{"compound": "bare (100) face of TiN", "system": "surface Ti atom (bonded to 5 N, and to Si of the adsorbate; level with the adsorbate-free surface's top heavy atom) beside reacted SiH2Cl2 (split into ClH2Si (on Ti) and Cl (on Ti)), at a coverage of 0.86/nm²", "method": "RPBE ΔSCF on r2SCAN+rVV10 geometries", "remark": "its lab check passed, but had no case like this; its calibration, in a metal, may not carry over; other products may be lower", "core-level Ti 2p3/2 binding energy (from the Fermi level, calibrated to one measured line) [eV]": 454.77}
{"compound": "sandwich of non-crystalline HfO2 between TiN(001) slabs (oxygen content raised by 5.2 atoms per nm²)", "system": "Ti atom (bonded to 5 O at 1.87 to 2.16 Å and 1 N at 2.04 Å; 3.2 Å from the defect's centre; 2.0 Å into the amorphous HfO2 from the electrode's outer plane) at Al on N's site (0.7 Å outside the electrode's outer plane) in a stack", "method": "LAK ΔSCF on r2SCAN geometries", "remark": "atoms' shifts narrowly missed their lab check; one small model of the interface; the stack has a lower, rebuilt form; includes a wider rearrangement of the stack; atoms move off their sites; a final state screened by an electron from the metal, up to 1 eV under the poorly screened one", "core-level Ti 2p3/2 binding energy (from the Fermi level, calibrated to one measured line) [eV]": 456.11, "core-level Ti 2p binding-energy shift (relative to the mean line inside the electrode without the defect) [eV]": 1.18}